Simulation summary

Crystal & Case & Functional & Remark & Result \\
\hline
gaseous ReO(OMe)⁺ & quartet, cation of: methoxooxorhenium & ωB97X-D3(BJ) & - & Re partial atomic charge (Hirshfeld) 1.02 e; Hirshfeld charge of the monatomic O ligand on the Re center -0.17 e; Hirshfeld fragment charge of CH3O 0.14 e; Hirshfeld ρs(Re) 2.84; Hirshfeld atomic spin population of the lone oxygen atom on the central rhenium 0.06; Hirshfeld spin pop. on OMe 0.10 \\
gaseous ReCl4 & name: rhenium tetrachloride & ωB97X-D3(BJ) & - & Re partial atomic charge (Hirshfeld) 0.44 e; Hirshfeld atomic charge of each Cl -0.11 e; Hirshfeld ρs(Re) 2.24; Hirshfeld spin population ρ_spin of each Cl 0.19 \\
gaseous ReO(NMe2)⁻ & doublet, anion of: (dimethylamido)oxorhenium & ωB97X-D3(BJ) & - & Re partial atomic charge (Hirshfeld) -0.23 e; O partial atomic charge (Hirshfeld) -0.45 e; Hirshfeld charge of the dimethylamido group -0.33 e; Hirshfeld ρs(Re) 1.01; Hirshfeld ρs(O) -0.02; Hirshfeld spin on the dimethylamide ligand 0.01 \\
gaseous ReCl⁻ & sextet, anion of: rhenium monochloride & ωB97X-D3(BJ) & - & Re partial atomic charge (Hirshfeld) -0.53 e; Cl partial atomic charge (Hirshfeld) -0.47 e; Hirshfeld ρs(Re) 4.82; Hirshfeld ρs(Cl) 0.18 \\
gaseous Re(OMe)⁺ & sextet, cation of: methoxorhenium & ωB97X-D3(BJ) & - & Re partial atomic charge (Hirshfeld) 0.94 e; Hirshfeld fragment charge of CH3O 0.06 e; Hirshfeld ρs(Re) 4.67; Hirshfeld spin pop. on OMe 0.33 \\
gaseous Re(OH)4⁻ & triplet, anion of: tetrahydroxorhenium & ωB97X-D3(BJ) & a ground state's spin is unsure & Re partial atomic charge (Hirshfeld) 0.17 e; min. Hirshfeld charge, single OH ligand -0.33 e; max. Hirshfeld charge per OH ligand -0.25 e; Hirshfeld ρs(Re) 1.65; minimum Hirshfeld spin population on an OH ligand 0.04; highest Hirshfeld fragment spin population among the hydroxido ligands 0.13 \\
gaseous ReO2H⁻ & doublet, anion of: hydridodioxorhenium & ωB97X-D3(BJ) & - & Re partial atomic charge (Hirshfeld) 0.06 e; Hirshfeld atomic charge of each O -0.46 e; H partial atomic charge (Hirshfeld) -0.15 e; Hirshfeld ρs(Re) 0.92; Hirshfeld spin population ρ_spin of each O 0.03; Hirshfeld ρs(H) 0.03 \\
gaseous ReCl4⁻ & quintet, anion of: rhenium tetrachloride & ωB97X-D3(BJ) & - & Re partial atomic charge (Hirshfeld) 0.31 e; Hirshfeld atomic charge of each Cl -0.33 e; Hirshfeld ρs(Re) 3.40; Hirshfeld spin population ρ_spin of each Cl 0.15 \\
gaseous ReOF5⁻ & doublet, anion of: pentafluorooxorhenium & ωB97X-D3(BJ) & - & Re partial atomic charge (Hirshfeld) 0.71 e; O partial atomic charge (Hirshfeld) -0.28 e; lowest Hirshfeld partial charge on any F atom -0.31 e; most positive stockholder (Hirshfeld) charge of any F atom -0.28 e; Hirshfeld ρs(Re) 0.80; Hirshfeld ρs(O) -0.06 \\
gaseous ReH2⁻ & quintet, anion of: rhenium dihydride & ωB97X-D3(BJ) & - & Re partial atomic charge (Hirshfeld) -0.49 e; Hirshfeld atomic charge of each H -0.26 e; Hirshfeld ρs(Re) 3.93; Hirshfeld spin population ρ_spin of each H 0.04 \\
gaseous ReI⁻ & sextet, anion of: rhenium monoiodide & ωB97X-D3(BJ) & - & Re partial atomic charge (Hirshfeld) -0.50 e; I partial atomic charge (Hirshfeld) -0.50 e; Hirshfeld ρs(Re) 4.80; Hirshfeld ρs(I) 0.20 \\
gaseous ReF5 & name: rhenium pentafluoride & ωB97X-D3(BJ) & - & Re partial atomic charge (Hirshfeld) 0.89 e; lowest Hirshfeld partial charge on any F atom -0.25 e; most positive stockholder (Hirshfeld) charge of any F atom -0.13 e; Hirshfeld ρs(Re) 1.51; least positive Hirshfeld spin population of any fluorine atom 0.06; maximum Hirshfeld spin population ρs(F) 0.16 \\
gaseous ReCl5⁻ & quartet, anion of: rhenium pentachloride & ωB97X-D3(BJ) & - & Re partial atomic charge (Hirshfeld) 0.35 e; lowest Hirshfeld partial charge on any Cl atom -0.29 e; most positive stockholder (Hirshfeld) charge of any Cl atom -0.18 e; Hirshfeld ρs(Re) 2.28; least positive Hirshfeld spin population of any chlorine atom 0.14; maximum Hirshfeld spin population ρs(Cl) 0.17 \\
gaseous ReO2F3⁺ & doublet, cation of: trifluorodioxorhenium & ωB97X-D3(BJ) & - & Re partial atomic charge (Hirshfeld) 1.19 e; lowest Hirshfeld partial charge on any O atom -0.06 e; most positive stockholder (Hirshfeld) charge of any O atom -0.01 e; lowest Hirshfeld partial charge on any F atom -0.05 e; most positive stockholder (Hirshfeld) charge of any F atom -0.04 e; Hirshfeld ρs(Re) -0.02 \\
gaseous ReI2 & name: rhenium diiodide & ωB97X-D3(BJ) & - & Re partial atomic charge (Hirshfeld) 0.35 e; Hirshfeld atomic charge of each I -0.17 e; Hirshfeld ρs(Re) 4.50; Hirshfeld spin population ρ_spin of each I 0.25 \\
gaseous ReO3Me⁻ & doublet, anion of: methyltrioxorhenium & ωB97X-D3(BJ) & - & Re partial atomic charge (Hirshfeld) 0.55 e; lowest Hirshfeld partial charge on any O atom -0.48 e; most positive stockholder (Hirshfeld) charge of any O atom -0.45 e; total Hirshfeld charge of the methyl group -0.18 e; Hirshfeld ρs(Re) 0.59; least positive Hirshfeld spin population of any oxygen atom 0.03 \\
gaseous ReBr5⁻ & quartet, anion of: rhenium pentabromide & ωB97X-D3(BJ) & - & Re partial atomic charge (Hirshfeld) 0.27 e; lowest Hirshfeld partial charge on any Br atom -0.28 e; most positive stockholder (Hirshfeld) charge of any Br atom -0.16 e; Hirshfeld ρs(Re) 2.29; least positive Hirshfeld spin population of any bromine atom 0.14; maximum Hirshfeld spin population ρs(Br) 0.16 \\
gaseous ReF3⁺ & quartet, cation of: rhenium trifluoride & ωB97X-D3(BJ) & - & Re partial atomic charge (Hirshfeld) 1.18 e; Hirshfeld atomic charge of each F -0.06 e; Hirshfeld ρs(Re) 2.63; Hirshfeld spin population ρ_spin of each F 0.12 \\
gaseous ReO2Br & name: bromodioxorhenium & ωB97X-D3(BJ) & - & Re partial atomic charge (Hirshfeld) 0.55 e; Hirshfeld atomic charge of each O -0.26 e; Br partial atomic charge (Hirshfeld) -0.03 e \\
gaseous ReOBr⁺ & quartet, cation of: bromooxorhenium & ωB97X-D3(BJ) & - & Re partial atomic charge (Hirshfeld) 0.94 e; O partial atomic charge (Hirshfeld) -0.11 e; Br partial atomic charge (Hirshfeld) 0.17 e; Hirshfeld ρs(Re) 2.81; Hirshfeld ρs(O) 0.03; Hirshfeld ρs(Br) 0.16 \\
gaseous ReOF4⁻ & singlet, anion of: tetrafluorooxorhenium & ωB97X-D3(BJ) & - & Re partial atomic charge (Hirshfeld) 0.58 e; O partial atomic charge (Hirshfeld) -0.32 e; Hirshfeld atomic charge of each F -0.32 e \\
gaseous ReO3(OH)⁻ & doublet, anion of: hydroxotrioxorhenium & ωB97X-D3(BJ) & - & Re partial atomic charge (Hirshfeld) 0.61 e; min. Hirshfeld charge, single terminal O on central Re -0.48 e; maximum Hirshfeld charge among terminal O ligands on the Re center -0.44 e; hydroxo ligand Hirshfeld charge q(OH) -0.26 e; Hirshfeld ρs(Re) 0.65; lowest spin population from Hirshfeld analysis for a terminal oxygen attached to the rhenium centre 0.01 \\